Computed values

| Compound | Space group | Case | Theory | Remark | Result |
|---|---|---|---|---|---|
| wurtzite AlN | - | As atom occupying a N lattice site (AsN), N_defect = 1E+20 cm-3, zero defect charge | HSE06 (partly with r2SCAN force constants) + T-matrix and Boltzmann transport | the same calculation in r2SCAN missed its lab check | average phonon-defect scattering rate at 2 THz due to the mass difference only 0.71 ns⁻¹; average phonon-defect scattering rate at 3 THz due to the mass difference only 4.8 ns⁻¹; average phonon-defect scattering rate at 4 THz due to the mass difference only 24 ns⁻¹; average phonon-defect scattering rate at 6 THz due to the mass difference only 190 ns⁻¹; average phonon-defect scattering rate at 8 THz due to the mass difference only 59 ns⁻¹; average phonon-defect scattering rate at 12 THz due to the mass difference only 85 ns⁻¹ |
| a-In–Ga–Zn–O with cation ratio In:Ga:Zn = 1:3:6 | - | Ga atom (bonded to 4 O; 3.73 Å from the defect) at an O vacancy holding two H (charge 0; as two H on metals; the missing O was bonded to 1 Ga and 3 Zn; nearest metals Zn at 2.0 Å, Zn at 2.1 Å, Ga at 2.6 Å, Zn at 2.8 Å and Zn at 3.3 Å) | LAK on r2SCAN geometries | such values missed their lab check; a learned potential made the glass | ⁷¹Ga quadrupole coupling constant (C_Q) 8.9 MHz |
| gaseous Lu(OH) | - | name: hydroxolutetium | binary-encounter-Bethe (BEB) theory on Hartree-Fock orbitals with an ωB97M-V threshold | not checked against measurements; Hartree-Fock's electronic state may differ from DFT's | peak total electron-impact ionisation cross-section 6.84 Å²; energy of the electron-impact ionisation cross-section maximum 64 eV |
| Ru atom inserted into amorphous AlN | - | lowest-energy site per supercell, averaged over supercells | PBEsol on r2SCAN geometries | not checked against measurements; a learned potential made the glass; charge or spin leaves the guest in some cells; inside a band | (4+/3+) CTL above the VBM -0.36 eV; (3+/2+) CTL above the VBM -0.19 eV |
| Ti on Cu's site in amorphous Cu50Ta50 | - | mean over sites | RPBE on r2SCAN geometries | not checked against measurements; a learned potential made the glass; only 1 site gave a value; sites were chosen for an easy hop of the host's atom | energy barrier for hopping into an adjacent Cu vacancy 0.50 eV |
| gas-phase reaction GeMe3(StBu) → GeMe3(SH) + Me2C=CH2 | - | - | r2SCAN-D4//PBE0-D3(BJ) | not checked against measurements | ΔH_rxn at 298 K 66.2 kJ mol⁻¹ |
| a-In–Ga–Zn–O with cation ratio In:Ga:Zn = 2:1:1 | - | O atom (bonded to 2 In and 1 Ga; 2.97 Å from the defect) at interstitial H (charge -1; as H on metal; nearest metals Ga at 1.6 Å, In at 2.1 Å, Ga at 2.9 Å, Ga at 3.3 Å and Ga at 3.7 Å) | HSE06 on r2SCAN geometries | such values missed their lab check; a learned potential made the glass; usually not the lowest form at this charge; includes a lasting rearrangement of the glass | C_Q(¹⁷O) 4.97 MHz |
| gaseous ZrCl3(OAc) | - | name: (acetato)trichlorozirconium | PBE0-D3(BJ)//ωB97X-D3(BJ) | not checked against measurements | IE_v 10.92 eV; AIE 10.12 eV; VEA 0.88 eV; adiabatic electron affinity 1.25 eV; anion vertical electron detachment energy (VEDE) 1.81 eV |
| a-SiOₓ (x = 1.75, Si40O70 model) | - | one H2O molecule, at rest in the deepest energy well of a single cell, centered 2.82 Å from the closest atom of the undisturbed matrix, with a closest contact of 2.11 Å between H and O | r2SCAN+rVV10 | the glass is a bond-switching model | net Bader charge on the molecule 0.00 e; maximum intramolecular bond length d_max 0.971 Å; maximum atomic displacement of the glass 0.07 Å; strain energy of the glass network 0.05 eV |
| diamond cubic Si | #227 | In-vacancy pair (InSi–VSi), charge 0, spin 1/2, about C2h symmetry, nucleus: Si with 4 Si at 2.36 to 2.38 Å, 3.93 Å from the atom with the most spin, mean of 2 alike | hybrid DFT (HSE06) | sensitive to the k-mesh; the isotropic part lacks core polarization | ²⁹Si A-tensor principal component of least magnitude -8.27 MHz; median-magnitude eigenvalue of A(²⁹Si) -8.49 MHz; largest-magnitude principal component of A(²⁹Si) -14.3 MHz |
| reaction of H2O2 with GeH2(SiH3)2 in water to give H2O and GeH2(SiH3)(OSiH3) | - | pure water as a continuum only, non-dissociated solutes at 1 mol/L | ωB97M-V/C-PCM//B3LYP-D4 | checked against only a few measurements | free energy of reaction ΔGr (T = 25 °C) -416.4 kJ mol⁻¹ |
| GeAsSe | Pnna | interstitial P | hybrid DFT (HSE06) | a lower state may be missing; this method missed its lab check | (1+/0) CTL above the VBM 0.84 eV; (1+/0) CTL below the CBM 1.47 eV; (0/1-) CTL above the VBM 1.08 eV; (0/1-) CTL below the CBM 1.23 eV |
| gaseous NiOF⁺ | - | quintet, cation of: fluorooxonickel | r2SCAN-D4//ωB97X-D3(BJ) | the singlet is spin-contaminated, so the true gap may differ much; a ground state's spin is unsure | electronic energy difference (singlet minus quintet) 0.29 eV |
| a-Ta2O5 with an OH site density of 4.7 sites/nm² | - | reaction Hf(NMe2)4 → HfC8H24N4(H2)* (in which the surface's O-H bond parts, with what it took from the surface in brackets; Hf(NMe2)4 = tetrakis(dimethylamido)hafnium) at a full inhibitor layer of trimethoxy(propyl)silane (bound by Si(nPr)(OMe)3 + H* → SiC5H13O2* + CH4O; 1.6 per nm²), 1.27 nm² slab cell, gas phase at 10 Pa | transition-state theory on ωB97M-V//r2SCAN+rVV10 | not checked against measurements; from a constrained structure, not a true saddle; one patch of a glass that a learned potential made; the slab has a lower form; the top may be a constrained point on the way into the layer; with estimated vibrations | lg(k/s⁻¹) for the reaction starting from the adsorbed state, 250 °C -0.4 |
| a-Al2O3 with an OH site density of 7.2 sites/nm² | - | reaction O-H* + MoO2Br2 → O-MoO2Br* + HBr at a full inhibitor layer of (dimethylamino)trimethylsilane (bound by SiMe3(NMe2) + H* → SiC3H9* + C2H7N; 2.7 per nm²), less one molecule per cell,, 1.11 nm² slab cell, gas phase at 10 Pa | transition-state theory on ωB97M-V//r2SCAN+rVV10 | not checked against measurements; one patch of a glass that a learned potential made; the slab has a lower form; with estimated vibrations | log10 of the net rate per site in s⁻¹ at 250 °C, for this reaction in the absence of competing ones 4.1; log10 of the net rate per site in s⁻¹ at 400 °C, for this reaction in the absence of competing ones 4.0; log10 of the net rate per site in s⁻¹ at 550 °C, for this reaction in the absence of competing ones 3.7 |
| InGaZnO4 in a low-density amorphous state at 5.53 g/cm³ | - | In atom (with a share of the trapped electrons; neighbours O at 2.13, 2.25, 2.29 and 2.64 Å; nearest metal In at 2.85 Å; 1.93 Å from the defect) at an O vacancy holding one H (charge -1; as H on metal; the missing O was bonded to 2 In and 1 Ga; nearest metals In at 1.9 Å, Ga at 1.9 Å, In at 2.1 Å, Zn at 3.9 Å and Zn at 3.9 Å) | DFT (r2SCAN) | such values missed their lab check, which had only other elements; a learned potential made the glass; metals trap two of the electrons, and in HSE06 such forms are almost never as stable as charge +1 | C_Q(¹¹⁵In) 335 MHz; asymmetry ηQ of the quadrupole coupling tensor 0.72 |
| carbon-depositing step CHC* → CH* + C* on the (111) face of molybdenum | - | - | rev-vdW-DF2 | not checked against measurements | ΔE of reaction with adsorbates at infinite separation 0.45 eV |
| Ir | #225 | O–vacancy complex, vacancies in thermal equilibrium, H2O and H2 partial pressures of 1 bar each, neglecting compound formation | RPBE on rescaled r2SCAN geometries | not checked against measurements | common logarithm of the equilibrium O-to-host atom ratio in solid solution at 100 °C -59.2; common logarithm of the equilibrium O-to-host atom ratio in solid solution at 400 °C -33.4; common logarithm of the equilibrium O-to-host atom ratio in solid solution at 800 °C -21.3 |
| bare TiN(100) surface | - | tetrakis(dimethylamido)zirconium adsorbed, in-plane cell area 1.16 nm² | RPBE//r2SCAN+rVV10 | not checked against measurements | E_ads of the molecule (negative = bound) 0.58 eV |
| perovskite-type SrHfO3 | - | film orientation (001), biaxial strain +3%, space group Pnma (No. 62), pseudocubic frame with a ≤ b | r2SCAN+rVV10 | not checked against measurements | cell length a 4.198 Å; length of lattice vector b 4.198 Å; cell length c 4.006 Å; V/Z 70.59 Å3; average cation–anion–cation bond angle between linked octahedra 159.1 ° |
| cubic ZnTe | - | interstitial Ta atom (Ta_i) | DD-RSH-CAM | a lower state may be missing; this method missed its lab check on levels | emission FWHM at 300 K for hole capture in charge state +1 0.27 eV |
| m-Hf0.5Zr0.5O2 (100) slab in vacuum (P21/c, 2 cation layers) | - | interleaved Hf and Zr atomic planes, adsorbate-free | r2SCAN+rVV10 | not checked against measurements | average bond length in cation layer 1 from the surface (averaged over both surfaces) 2.069 Å |
| gaseous GeMe2(OMe) | - | name: methoxodimethylgermanium | ωB97M-V//ωB97X-D3(BJ) | - | cation energy change on optimisation from the neutral molecule's geometry -1.17 eV; energy change of the anion on relaxation from the neutral geometry -0.70 eV |
| gas-phase oxidative-addition pathway from RhH(CO)3 + H2 to RhH3(CO)3 | - | - | r2SCAN-D4//ωB97X-D3(BJ) | the same calculation in ωB97M-V missed its lab check on activation energies; a lower saddle may exist | singlet TS enthalpy at 298 K with respect to the isolated reactants (step 1 of 2) -6.1 kJ mol⁻¹ |